First-principles data

Within r2SCAN+rVV10, a free-standing (101)-oriented film of polar orthorhombic HfO2 (Pmn21, 6 cation layers thick) (indexed to lattice parameters 3.4, 5.1 and 3.8 Å, each 26 Å² cell with 1 additional F⁻ on the positive surface and an equal number of F on O sites of the negative surface) (remark: not checked against measurements; it may have no barrier to the lower form; only metastable) is found to have a polar displacement at the film center normalized to the bulk value (along the bulk polar direction) of 124 %, an in-plane polar displacement of cations relative to anions at the film centre (magnitude) of 0.262 Å and an out-of-plane cation displacement relative to the anions at the slab centre (towards the positive face) of 0.291 Å.